Calculated properties

Task: estimate the r2SCAN meta-GGA result for a neutral Pd antisite on the Sn site in ZrPdSn in P6$_3$/mmc, hexagonal (36-atom cell).
Answer: D(E) averaged from about 0.4 eV below to about 0.4 eV above E$_F$ 0.511 states/eV per atom